First-principles data

Within r²SCAN, pyrite-type IrO2 (111) (terminated by 3 O, with O beneath) is found to have a scalar surface stress ½ Tr f (positive if tensile) of 2.3 N/m.

Within r²SCAN+rVV10, SbAsTeSe2 [#160] is found to have a single-layer strain on separation from the parent crystal of -0.4 %, an interlayer spacing in the crystal of 9.71 Å and a minimum interatomic separation between neighbouring layers of 3.78 Å.

O on N's site in Al5C3N [P63mc] was studied in HSE06, where its transition level ε(+1/0) measured from the VBM equals 1.60 eV and its transition level ε(+1/0) measured down from the CBM equals 0.03 eV.

V_Sr in Sr2TbAlSe5 [#36] (position 4a, x/a = 0, y/b = 0.12, z/c = 0) was studied in r²SCAN+rVV10 with HSE06 band edges (remark: further charges may be stable; 4f levels left out), where its transition level ε(-1/-2) measured from the VBM equals 0.81 eV and its transition level ε(-1/-2) measured down from the CBM equals 1.65 eV.

Within HSE06, the (C_As–V_Al) defect complex in zinc-blende AlAs [#216] (remark: C_As–v_Al(0) can rearrange into a lower defect; C_As–v_Al can rearrange into a lower defect; v_Al(+1) can rearrange into a lower defect; v_Al can rearrange into a lower defect) is found to have a pairing energy (energy cost of separating the pair) for Fermi energy at the valence band edge of 0.03 eV.

Li3Sr3Ni4N4 (001) [#71] (Sr-terminated, with LiNi2N2 beneath) was studied in r²SCAN, where its WF equals 2.50 eV.

V_Se in Cu2HgSiTe2Se2 [#5] (growth conditions giving the lowest defect formation energy) was studied in r²SCAN+rVV10 with HSE06 band edges, where its charge-state 0 formation energy (EF at the VB maximum) equals 1.23 eV, its charge-state -1 formation energy (EF at the VB maximum) equals 2.03 eV and its charge-state -2 formation energy (EF at the VB maximum) equals 3.03 eV.

The (F_N–Sc_Ga) defect complex in alpha-GaN was studied in HSE06, where its pairing energy (energy cost of separating the pair) for (F_N-Sc_Ga)^•• from F_N^•• + Sc_Ga^× equals 0.32 eV and its pairing energy (energy cost of separating the pair) for (F_N-Sc_Ga)^× from F_N^× + Sc_Ga^× equals 0.53 eV.

Within r²SCAN+rVV10 with HSE06 band edges, In_Cd in ordered Hg0.25Cd0.75Se [#215] is found to have a transition level ε(+1/0) measured from the VBM of 1.06 eV and a transition level ε(+1/0) measured down from the CBM of 0.01 eV.

MgHfPt6 (001) [#123] (terminated by 2 Pt, with HfPt beneath) was studied in r²SCAN, where its WF equals 4.89 eV.

C_P in CuPt-ordered InAs0.5P0.5 (growth conditions giving the lowest defect formation energy) was studied in r²SCAN+rVV10 with HSE06 band edges, where its charge-state 0 formation energy (EF at the VB maximum) equals 2.80 eV and its charge-state -1 formation energy (EF at the VB maximum) equals 2.83 eV.

The (001) surface of B-V2O5 [C2/c] (ending in O over O, from the bulk band edges) was studied in r²SCAN, where its E_vac − E_CBM equals 6.26 eV. As measured, V2O5 (Pmmn) has an electron affinity of 6.46 eV.

Within r²SCAN, ordered Ge0.4375Si0.5625 (120) [#1] (Ge3Si5-terminated, with Ge4Si4 beneath, from the bulk band edges) is found to have an E_vac − E_CBM of 4.21 eV.

Neutral V_O in ordered Sn0.25Ge0.75O2 [#71] (8n site at (0.27, 0.2, 0), O-rich conditions) was studied in r²SCAN, where its formation enthalpy equals 4.43 eV.

The (Al_Zr–Hf_Zr) defect complex in monoclinic ZrO2 [#14] was studied in HSE06 (remark: shallow levels aren't counted), where its lowest stable q equals -1 e.

Within r²SCAN with HSE06 band edges, V_Cd in Cd4BeS5 [#82] (remark: further charges may be stable) is found to have a transition level ε(+4/+2) measured from the VBM of 0.05 eV, a transition level ε(+4/+2) measured down from the CBM of 2.55 eV, a transition level ε(+2/0) measured from the VBM of 0.74 eV, a transition level ε(+2/0) measured down from the CBM of 1.86 eV, a transition level ε(-1/-2) measured from the VBM of 1.26 eV and a transition level ε(-1/-2) measured down from the CBM of 1.33 eV.

LaIr2B2C (001) [#139] (LaC-terminated, with B beneath) was studied in r²SCAN, where its WF equals 2.74 eV.

InCrF6 (01-12) [#148] (F-terminated, with 2 F beneath) was studied in r²SCAN+U, where its displacement of surface fluorine atoms away from the middle of the slab equals -0.01 Å.

Sr_In in SrIn2S4 [#70] (Wyckoff position 32h (0.09, 0, 0.95)) was studied in r²SCAN+rVV10 with HSE06 band edges (remark: further charges may be stable), where its emission FWHM at 300 K for electron capture in charge state 0 equals 0.47 eV.

Within HSE06, the (100) surface of Ni2TiO4 [Fd-3m] (ending in half a plane of Ni2O4 over Ti, from the bulk band edges) is found to have an E_vac − E_CBM of 3.74 eV.

Within r²SCAN with HSE06 band edges, Mg_Al in chalcopyrite Ga0.5Al0.5P (growth conditions giving the lowest defect formation energy) is found to have a formation energy (EF = Eg/2) of 0.63 eV.

TaN (11-20) [#189] (terminated by 3 Ta, with N beneath) was studied in r²SCAN, where its WF equals 4.31 eV. In experiments on TaN (phase not stated), the work function is 4.3 eV (film, approximate, gate metal).

V_In in bixbyite In2O3 [#206] (24d site (0.28, 0, 0.25), growth conditions most favorable to the defect) was studied in r²SCAN with HSE06 band edges (remark: further charges may be stable), where its charge-state +3 formation energy (EF at the VB maximum) equals 3.41 eV, its charge-state +2 formation energy (EF at the VB maximum) equals 3.47 eV, its charge-state +1 formation energy (EF at the VB maximum) equals 4.46 eV, its charge-state 0 formation energy (EF at the VB maximum) equals 5.68 eV, its charge-state -1 formation energy (EF at the VB maximum) equals 7.63 eV and its charge-state -2 formation energy (EF at the VB maximum) equals 9.68 eV.

Within r²SCAN with HSE06 band edges, interstitial Mg in hexagonal RbMgF3 [P63/mmc] (in the growth that favours it most) (remark: further charges may be stable) is found to have a charge-state +2 formation energy (EF at the VB maximum) of -8.90 eV, a charge-state +1 formation energy (EF at the VB maximum) of -2.10 eV and a charge-state 0 formation energy (EF at the VB maximum) of 6.00 eV.